{"compound": "La2PdAl7", "space_group": "I41md, no. 109", "method": "DFT-r2SCAN", "interband imaginary permittivity ε″ at 0.5 eV": 77, "interband imaginary permittivity ε″ at 0.75 eV": 51, "interband imaginary permittivity ε″ at 1 eV": 44, "interband imaginary permittivity ε″ at 1.25 eV": 35, "interband imaginary permittivity ε″ at 1.5 eV": 32, "interband imaginary permittivity ε″ at 2 eV": 26}
{"compound": "AgSnTeSe", "space_group": "R-3m, no. 166", "method": "r2SCAN+rVV10", "interband imaginary permittivity ε″ at 0.5 eV": 11, "interband imaginary permittivity ε″ at 0.75 eV": 8.8, "interband imaginary permittivity ε″ at 1 eV": 8.2, "interband imaginary permittivity ε″ at 1.25 eV": 5.8, "interband imaginary permittivity ε″ at 1.5 eV": 7.0, "interband imaginary permittivity ε″ at 2 eV": 9.4}
{"compound": "Cr4MnAl", "space_group": "P4/mmm, no. 123", "method": "DFT-r2SCAN", "interband imaginary permittivity ε″ at 3 eV": 19, "interband imaginary permittivity ε″ at 5 eV": 11}
{"compound": "Y5Ge3O", "space_group": "P63/mcm, no. 193", "method": "DFT-r2SCAN", "interband imaginary permittivity ε″ at 0.5 eV": 31, "interband imaginary permittivity ε″ at 0.75 eV": 14, "interband imaginary permittivity ε″ at 1 eV": 16, "interband imaginary permittivity ε″ at 1.25 eV": 20, "interband imaginary permittivity ε″ at 1.5 eV": 16, "interband imaginary permittivity ε″ at 2 eV": 12}
{"compound": "ScZrS", "space_group": "P4/nmm", "method": "DFT-r2SCAN", "interband imaginary permittivity ε″ at 0.5 eV": 39, "interband imaginary permittivity ε″ at 0.75 eV": 42, "interband imaginary permittivity ε″ at 1 eV": 25, "interband imaginary permittivity ε″ at 1.25 eV": 17, "interband imaginary permittivity ε″ at 1.5 eV": 14, "interband imaginary permittivity ε″ at 2 eV": 11}
{"compound": "Ti3AlC4", "space_group": "Pm-3m", "method": "DFT-r2SCAN", "interband imaginary permittivity ε″ at 0.5 eV": 51, "interband imaginary permittivity ε″ at 0.75 eV": 43, "interband imaginary permittivity ε″ at 1 eV": 21, "interband imaginary permittivity ε″ at 1.25 eV": 18, "interband imaginary permittivity ε″ at 1.5 eV": 16, "interband imaginary permittivity ε″ at 2 eV": 15}
{"compound": "Ca2Ag4Ga3Al", "space_group": "P-4m2, no. 115", "method": "DFT-r2SCAN", "interband imaginary permittivity ε″ at 0.5 eV": 55, "interband imaginary permittivity ε″ at 0.75 eV": 37, "interband imaginary permittivity ε″ at 1 eV": 22, "interband imaginary permittivity ε″ at 1.25 eV": 19, "interband imaginary permittivity ε″ at 1.5 eV": 15, "interband imaginary permittivity ε″ at 2 eV": 11}
{"compound": "TaNb2Mo", "space_group": "F-43m, no. 216", "method": "DFT-r2SCAN", "interband imaginary permittivity ε″ at 3 eV": 22, "interband imaginary permittivity ε″ at 5 eV": 18}
{"compound": "Sc4Ir2Cu", "space_group": "R-3m", "method": "DFT-r2SCAN", "interband imaginary permittivity ε″ at 3 eV": 11, "interband imaginary permittivity ε″ at 5 eV": 11}
{"compound": "BaIrIn6", "space_group": "P4/mmm, no. 123", "method": "DFT-r2SCAN", "interband imaginary permittivity ε″ at 3 eV": 12, "interband imaginary permittivity ε″ at 5 eV": 6.0}
{"compound": "Rh2B", "space_group": "Pnma", "method": "DFT-r2SCAN", "interband imaginary permittivity ε″ at 0.5 eV": 111, "interband imaginary permittivity ε″ at 0.75 eV": 70, "interband imaginary permittivity ε″ at 1 eV": 54, "interband imaginary permittivity ε″ at 1.25 eV": 36, "interband imaginary permittivity ε″ at 1.5 eV": 36, "interband imaginary permittivity ε″ at 2 eV": 26}
{"compound": "Ir2Te2BrCl", "space_group": "Pmm2, no. 25", "method": "r2SCAN+rVV10", "interband imaginary permittivity ε″ at 3 eV": 6.3, "interband imaginary permittivity ε″ at 5 eV": 6.9}
{"compound": "Hf2NbGa", "space_group": "P4/mmm, no. 123", "method": "DFT-r2SCAN", "interband imaginary permittivity ε″ at 0.5 eV": 47, "interband imaginary permittivity ε″ at 0.75 eV": 31, "interband imaginary permittivity ε″ at 1 eV": 27, "interband imaginary permittivity ε″ at 1.25 eV": 21, "interband imaginary permittivity ε″ at 1.5 eV": 19, "interband imaginary permittivity ε″ at 2 eV": 18}
{"compound": "BaPd3In5", "space_group": "Cmcm", "method": "DFT-r2SCAN", "interband imaginary permittivity ε″ at 3 eV": 9.6, "interband imaginary permittivity ε″ at 5 eV": 5.0}
{"compound": "Y4ZnSe3", "space_group": "I4/mmm, no. 139", "method": "DFT-r2SCAN", "interband imaginary permittivity ε″ at 3 eV": 6.3, "interband imaginary permittivity ε″ at 5 eV": 5.4}
{"compound": "Pt2VGa", "space_group": "P4/mmm", "method": "DFT-r2SCAN", "interband imaginary permittivity ε″ at 0.5 eV": 55, "interband imaginary permittivity ε″ at 0.75 eV": 41, "interband imaginary permittivity ε″ at 1 eV": 42, "interband imaginary permittivity ε″ at 1.25 eV": 33, "interband imaginary permittivity ε″ at 1.5 eV": 26, "interband imaginary permittivity ε″ at 2 eV": 23}
{"compound": "Mg2Pd3In2", "space_group": "R-3m, no. 166", "method": "DFT-r2SCAN", "interband imaginary permittivity ε″ at 3 eV": 5.7, "interband imaginary permittivity ε″ at 5 eV": 4.8}
{"compound": "PtPb2", "space_group": "I4/mcm, no. 140", "method": "DFT-r2SCAN", "interband imaginary permittivity ε″ at 3 eV": 17, "interband imaginary permittivity ε″ at 5 eV": 7.3}
{"compound": "BaMg2Pb2", "space_group": "P4/nmm", "method": "DFT-r2SCAN", "interband imaginary permittivity ε″ at 0.5 eV": 12, "interband imaginary permittivity ε″ at 0.75 eV": 7.9, "interband imaginary permittivity ε″ at 1 eV": 6.2, "interband imaginary permittivity ε″ at 1.25 eV": 8.9, "interband imaginary permittivity ε″ at 1.5 eV": 14, "interband imaginary permittivity ε″ at 2 eV": 18}
{"compound": "Ti3N", "space_group": "R-3c", "method": "DFT-r2SCAN", "interband imaginary permittivity ε″ at 3 eV": 13, "interband imaginary permittivity ε″ at 5 eV": 8.1}
{"compound": "La2Ni3AlSn4", "space_group": "P-4m2, no. 115", "method": "DFT-r2SCAN", "interband imaginary permittivity ε″ at 0.5 eV": 41, "interband imaginary permittivity ε″ at 0.75 eV": 25, "interband imaginary permittivity ε″ at 1 eV": 19, "interband imaginary permittivity ε″ at 1.25 eV": 18, "interband imaginary permittivity ε″ at 1.5 eV": 18, "interband imaginary permittivity ε″ at 2 eV": 16}
{"compound": "CaGa2Bi", "space_group": "P4/mmm, no. 123", "method": "DFT-r2SCAN", "interband imaginary permittivity ε″ at 3 eV": 8.5, "interband imaginary permittivity ε″ at 5 eV": 5.2}
{"compound": "Ta4Nb3Mo", "space_group": "P4/mmm", "method": "DFT-r2SCAN", "interband imaginary permittivity ε″ at 0.5 eV": 49, "interband imaginary permittivity ε″ at 0.75 eV": 16, "interband imaginary permittivity ε″ at 1 eV": 11, "interband imaginary permittivity ε″ at 1.25 eV": 11, "interband imaginary permittivity ε″ at 1.5 eV": 12, "interband imaginary permittivity ε″ at 2 eV": 14}
{"compound": "CaYCuAu", "space_group": "Amm2, no. 38", "method": "DFT-r2SCAN", "interband imaginary permittivity ε″ at 3 eV": 6.9, "interband imaginary permittivity ε″ at 5 eV": 3.9}